DFT results

Calculations on PdCo2Si6(10-11) (P-3m1) (12.4 Å slab) with MACE-MPA-0 (machine-learned potential) yield a surface energy of 1.2 J/m2.
With r²SCAN, we obtain for L21 NbFe2Al(110) (10.5 Å slab) (remark: doubtful) a vacuum work function of 4.5 eV.
With LDA, we obtain for Hg4Zn2SeS2Te3 (Pm) (remark: doubtful: it includes the strain energy of another functional's geometry) a formation energy referenced to the Pm phases of Hg4Zn2Se3Te3 and Hg4Zn2S3Te3 of -0.536 meV atom⁻¹.
Calculations on a P dopant on a Se site in NbMoS2Se2 (P-6m2) (1 out of 8) with PBE+D3(BJ) yield a substitution energy E_sub of 1.4 eV.
Calculations on the (10-10) surface of wurtzite MgTe (P63mc) (4.0 Å film) with LDA (remark: doubtful: it includes the strain energy of another functional's geometry) yield a surface energy of 0.3 J/m2.
Calculations on β-GaAlO3(100) (5.9 Å slab) with PET-OMat-S (machine-learned potential) yield a surface energy of 0.6 J/m2.
Measurements on bulk Ti (P63/mmc) find a band gap of 0 eV (a metal, no gap). Calculations on α-Ti(0001) (16.2 Å slab) with r²SCAN yield a calculated band gap E_g of 0.0 eV.
Calculations on a two-dimensional (2D) nanosheet of BiSbN2F2 (C2/c) (thickness 1 layer) with PBE+D3(BJ) yield a calculated band gap E_g of 1.8 eV.
Calculations on an I dopant on a Te site (next to 1 Bi and 5 Sb) in BiSb3SeTe5 (P1) (1 out of 15) with GGA-PBEsol yield a lattice constant a of 4.271 angstrom, a b of 7.457 angstrom, a unit-cell parameter c of 10.21 angstrom, an average distance from the dopant site to its 6 nearest neighbors of 3.284 angstrom and a change in average atomic volume of 1.074 %.
With HSE03, we obtain for a sheet of Sn3S2O4 a conduction band minimum below the vacuum level of 4.4 eV.
With HSE, we obtain for ordered Sc0.6In0.4N (C2/m) a calculated band gap E_g of 2.8 eV.
Calculations on ordered Sn0.5Ge0.5O2(001) (P-421m) (6.1 Å slab) with HSE yield a conduction band minimum below the vacuum level of 6.2 eV.